We ran DFT-PBEsol on Pt6Co5W (Cmmm, orthorhombic) and found that its longitudinal acoustic velocity (polycrystalline average) is 5.056 km/s, its v_t (polycrystal) is 2.785 km/s and its elastic-constant Debye temperature T_D is 390.5 K. When the InScSe2 (11-20) surface (R-3m, rhombohedral) (thickness t = 9.6 Å) is calculated with SevenNet-0 (machine-learned potential), the surface energy per unit area is 0.48 J m⁻². We ran DFT-r2SCAN on the ZnAg4Ca5 (101) surface (P4/mmm, tetragonal) (thickness t = 3.6 Å) and found that its surface energy per unit area is 0.80 J m⁻². When a magnesium dopant on a scandium site in GaPtSc (P-6m2, hexagonal) (1 of 12 replaced) is calculated with DFT-r2SCAN, the mean density of states in a window of roughly ±0.4 eV centred on E_F is 0.534 states/eV per atom.